First-principles data

* orthorhombic intermetallic ZrCoCu (Cmcm): r2SCAN real part of the dielectric constant at a wavelength of 633 nm -1.3, Im(ε) at 633 nm 29
* CaAuBi (P63mc): r²SCAN+rVV10 real part of the dielectric constant at a wavelength of 633 nm 16, Im(ε) at 633 nm 21
* tetragonal yttrium cobalt ruthenium silicide YCoRuSi₂ (I4̄m2): r2SCAN real part of the dielectric constant at a wavelength of 633 nm -0.09, Im(ε) at 633 nm 18
* hexagonal lithium lanthanum indium silicide Li₃La₃InSi₂ (P6̄2m): r2SCAN real part of the dielectric constant at a wavelength of 633 nm 4.4, Im(ε) at 633 nm 20
* rhombohedral intermetallic SrLa₂Zn₂Ga₂ (R3̄m): r2SCAN real part of the dielectric constant at a wavelength of 633 nm 3.9, Im(ε) at 633 nm 39
* tetragonal calcium thallium hydride CaTlH (P4/nmm): r2SCAN real part of the dielectric constant at a wavelength of 633 nm 5.4, Im(ε) at 633 nm 27
* Lu4Ni13C4 (Cmmm): r2SCAN real part of the dielectric constant at a wavelength of 633 nm -0.71, Im(ε) at 633 nm 19
* tetragonal barium magnesium silver germanide BaMg₂AgGe (I4mm): r2SCAN real part of the dielectric constant at a wavelength of 633 nm 5.4, Im(ε) at 633 nm 22
* monoclinic yttrium sulfide Y₆S₅ (C2/m): r2SCAN real part of the dielectric constant at a wavelength of 633 nm -10, Im(ε) at 633 nm 9.0
* ThPa2Fe (Cmcm): r2SCAN real part of the dielectric constant at a wavelength of 633 nm -8.8, Im(ε) at 633 nm 36
* monoclinic intermetallic La₅Ga₅Al₂ (C2/m): r2SCAN real part of the dielectric constant at a wavelength of 633 nm -1.5, Im(ε) at 633 nm 21
* tetragonal barium gold aluminum silicide BaAu₄Al₈Si (P4mm): r2SCAN real part of the dielectric constant at a wavelength of 633 nm 0.45, Im(ε) at 633 nm 9.3